rev-vdW-DF2 run on ZrCl4 on θ = 0.5 ML O (threefold hollows, 2×1) on W(110), coverage 0.88 per nm², intact (remark: at best metastable, as a reacted form is lower in r2SCAN+rVV10) finished: shortest Zr-O bond length between adsorbate and surface = 2.12 Å
r2SCAN+rVV10 run on Zr(NMe2)4 adsorbed on Si0.5Ge0.5(100), with OH on each dimer's Si and H on its Ge, on alternate sides of the row, coverage 0.82 per nm², intact (remark: one random arrangement of the alloy; at best metastable, as a reacted form is lower in r2SCAN+rVV10) finished: shortest Zr-O bond length between adsorbate and surface = 2.23 Å, shortest N-Si bond length between adsorbate and surface = 1.89 Å, largest change in Zr-N bond length on adsorption = 0.272 Å, largest change in C-N bond length on adsorption = 0.038 Å
vdW-DF2 run on ZrCl4 adsorbed on Ir(111), with a quarter layer of O in fcc hollows (2×2), coverage 0.98 per nm², intact finished: shortest Zr-O bond length between adsorbate and surface = 2.16 Å
r2SCAN+rVV10 run on ZrF4 adsorbed on hydroxylated α-Al2O3(0001), with 15.3 bridging OH per nm², coverage 0.73 per nm², intact finished: shortest Zr-O bond length between adsorbate and surface = 2.38 Å, length of the shortest O-H···F H-bond, measured from the surface H atom to the acceptor = 1.65 Å, largest change in Zr-F bond length on adsorption = 0.107 Å
r2SCAN+rVV10 run on ZrCl4 adsorbed on Ge(100)-(2×1), with one OH and one H on each dimer, and every OH on the same side of the row, coverage 0.78 per nm², intact (remark: at best metastable, as a reacted form is lower in r2SCAN+rVV10) finished: shortest Zr-O bond length between adsorbate and surface = 2.31 Å, largest change in Zr-Cl bond length on adsorption = 0.121 Å
r2SCAN+rVV10 run on Zr(NEtMe)4 adsorbed on Si(100)-(2×1), with one OH and one H on each dimer, and every OH on the same side of the row, coverage 0.42 per nm², intact (remark: at best metastable, as a reacted form is lower in r2SCAN+rVV10) finished: shortest Zr-O bond length between adsorbate and surface = 2.57 Å, length of the shortest O-H···N H-bond, measured from the surface H atom to the acceptor = 1.70 Å, largest change in Zr-N bond length on adsorption = 0.090 Å, largest change in C-N bond length on adsorption = 0.016 Å
rev-vdW-DF2 run on Zr(NEtMe)4 adsorbed on Ru(0001), with a quarter layer of O in hcp hollows (2×2), coverage 0.57 per nm², intact finished: shortest Zr-O bond length between adsorbate and surface = 2.13 Å